Simulation summary

[GGA-PBEsol] strontium hafnate (SrHfO3) [Cmcm], Gd dopant on a Sr site (Gd_Sr) (4-fold site), 1-in-8 replacement: substitution energy = 0.9 eV
[MS1] barium titanate (BaTiO3) [C2221], Br dopant on an O site (Br_O) (site 5 of 5), 1-in-18 replacement (remark: doubtful: it includes the strain energy of another functional's geometry): substitution energy = 4.6 eV
[r2SCAN+SOC] Ru-Au-Al compound Ru3AuAl4 [Pmmm], Ge dopant on an Al site (Ge_Al) (next to 6 Al and 8 Ru), 1-in-16 replacement (remark: doubtful: it includes the strain energy of another functional's geometry): substitution energy = 1.1 eV
[r2SCAN+rVV10] Ge2BiInTe5 [P3m1], Zn substituting for In, 1 in 4: substitution energy = 0.0 eV